Simulation summary

formula  symmetry  system  method  remark  result  experiment
Cu2CdGeTe4  I-42m, #121  -  DFT-PBEsol  -  mean atomic volume 28.0 Å^3/atom  -
Sr2TiGaN  P4/mmm, #123  -  DFT-r2SCAN  -  ρ 4.309 g/cc; average nearest-neighbor distance ⟨dNN⟩ 2.562 Å; a 5.440 Å; lattice parameter c 3.996 Å; average Ti-site bond length (2 nearest neighbors) 1.998 Å  -
WNb5C6  P-6m2, #187  -  OFR2  -  density of states within about 0.4 eV of the Fermi energy 0.694 states/eV per atom  -
Ca2AuP  Fm-3m, #225  -  vdW-DF3-opt2  -  C44 25.02 GPa; Poisson's ratio (Voigt–Reuss–Hill average) 0.259; longitudinal sound speed in the polycrystalline material 4.282 km/s; isotropic aggregate VS 2.441 km/s; Debye temperature from elastic constants 287.5 K  -
TaV2CN2  Cm  -  DFT-r2SCAN  -  density of states within about 0.2 eV of the Fermi energy 0.611 states/eV per atom; direction-averaged Drude plasma frequency 3.379 eV; direction-averaged resistivity scaling figure of merit (ρ0λ) 11.79 10⁻¹⁶ Ω m²  -
SrCu  R-3m, #166  -  DFT-PBEsol  -  density of states within about 0.2 eV of the Fermi energy 0.560 states/eV per atom; average vF 4.791 10⁵ m/s  -
TaW3  Immm, #71  -  DFT-HSE06  -  density of states within about 0.2 eV of the Fermi energy 0.301 states/eV per atom; average vF 8.599 10⁵ m/s  -
Sn2Ge4Se2TeS3  Cm, #8  -  MACE-MPA-0 (machine-learned potential)  doubtful: the cell and its end members may not have kept one structure  mixing energy relative to SnGe2SeTe2 and SnGe2SeS2 in the P3m1 structure 4.571 meV per atom  -
Ba4ZnCd  Cmmm, #65  -1.5% isotropic strain within the (001) plane  DFT-HSE06  -  calculated E_gap 0.00 eV  -
AgTi4  I4/mmm, #139  shear strain of +3% between the [100] and [001] directions  DFT-r2SCAN  -  lowest zone-center optical phonon frequency (negative if imaginary) 96.75 cm⁻¹  -
ZrSeTe  C2/m, #12  uniaxially strained by -1.6% along [100]  r2SCAN+rVV10  -  maximum first-shell Se–neighbour separation r_max 2.686 Å; mean ε_trans 0.347 %  -
KCaBiI6  P312, #149  +1.6% isotropic strain within the (0001) plane  DFT-r2SCAN  without LO-TO splitting  highest Γ-point phonon frequency 170 cm⁻¹  -
AgCuZnSiSe4  I-4  +1% biaxial strain in the (100) plane  DFT (LDA)  -  mean atomic volume 21.8 Å^3/atom  -
Na2CaGeCl6  R3  -2.25% biaxial strain in the (0001) plane, other dimensions held  DFT-r2SCAN  -  total energy per atom referenced to zero strain 5.485 meV per atom; mean biaxial stress (tension positive) -1.597 GPa  -
MoFe3Si2  P4/mmm, #123  uniaxially strained by -0.8% along [001]  DFT-HSE06  -  density of states within about 0.2 eV of the Fermi energy 0.266 states/eV per atom; total energy per atom referenced to zero strain 0.950 meV per atom; uniaxial stress σ (positive in tension) -3.497 GPa  -
La3YBi4  Cmmm, #65  -  DFT-PBEsol  -  ΔHf -1.03 eV atom⁻¹  -
AgAu4Sn  F-43m, #216  -  MACE-MPA-0 (machine-learned potential)  -  lowest zone-center optical phonon frequency (negative if imaginary) -40.56 cm⁻¹  -
AgBiSF2  Cmcm, #63  -  DFT (LDA)  doubtful: it relaxed to a cell whose proportions differ from the given one's by over 8%  mean atomic volume 18.5 Å^3/atom  -
Ba2MnZn2As2O2  I4/mmm, #139  -0.5% isotropic strain within the (001) plane  PBEsol+DMFT  -  calculated E_gap 0.62 eV  -
CZSiS  Pc, #7  +1.5% equibiaxial strain in (001), other strain components zero  DFT-PBEsol  without LO-TO splitting  highest Γ-point phonon frequency 484 cm⁻¹  -
SrPdAl3  I4mm  -  DFT-PBEsol  -  density of states within about 0.2 eV of the Fermi energy 0.461 states/eV per atom; G_VRH 37.20 GPa; E_Hill 95.61 GPa; C11 125.7 GPa; C12 29.29 GPa; C13 60.49 GPa  -
stannite-type CCdTS  -  uniaxially strained by +2.4% along [001]  DFT-HSE06  -  calculated lowest direct bandgap 1.202 eV; total energy per atom referenced to zero strain 1.694 meV per atom; uniaxial stress σ (positive in tension) 1.080 GPa  unstrained Cu2CdSnS4 (stannite, I-42m): band gap = 1.24 eV (300 K, direct, average or recommended value)
La2Ge2Se  R-3m, #166  -  PET-OMAD-S (machine-learned potential)  -  mean atomic volume 25.2 Å^3/atom  -
SrMgPtGe2  I-4m2  -  PET-MAD-S 1.6 (machine-learned potential)  -  G_VRH 40.92 GPa; E_Hill 103.3 GPa; C11 120.6 GPa; C12 33.90 GPa; C13 54.77 GPa; C33 127.2 GPa  -